First-principles data

CH₃C(CH₂)C(CH₂)(CH₃)O* on Ru(10-11) was studied in optB88-vdW//rev-vdW-DF2 (remark: the same calculation in rev-vdW-DF2 missed its lab check), where its formation energy taking CH₄(g), H₂O(g) and H₂(g) as reference states equals 3.52 eV. Within r²SCAN, the F_O defect in a-In-Ga-Zn-O with a cation ratio of In:Ga:Zn = 4:2:3 (parent site O, CN = 3: Ga 1.85 Å, In 2.09 Å, In 2.14 Å, Fermi level: CBM, references: ½F₂, ½O₂) (remark: a learned potential made the glass; not checked against measurements; one site in one model) is found to have a formation energy of the defect in the +1 charge state of -1.33 eV.